DFT results

| Formula | Symmetry | Case | Method | Remark | ΔE relative to F-43m [meV atom⁻¹] |
|---|---|---|---|---|---|
| tetragonal InAlSb2 | P-4m2 | - | DFT-PBE | doubtful: it includes the strain energy of another functional's geometry | -5.91 |
| Mo4AlSe8 | F-43m | started as Imm2 | DFT-PBEsol | doubtful: it includes the strain energy of another functional's geometry | -0.01 |
| rhombohedral indium bismuthide | R-3m | - | PET-OMat-S (machine-learned potential) | - | 30.60 |